Calculated properties

Compound, Case, Method, Remark, "E_rel (q = -3, from the q = -4 geometry) [eV]", "S (q = -3, from the q = -4 geometry)", "Effective phonon energy at charge -3, -3/-4 configuration coordinate [meV]", "E_rel (q = -4, from the q = -3 geometry) [eV]", "S (q = -4, from the q = -3 geometry)", "Effective phonon energy at charge -4, -3/-4 configuration coordinate [meV]"
baddeleyite-type HfO2, "hafnium vacancy (V_Hf), net spin 1 μB at charge -3 and 0 μB at charge -4", DD-r²SCAN, one charge is never the lowest (negative U); such values missed their lab check, 1.43, 42, 29, 1.69, 49, 31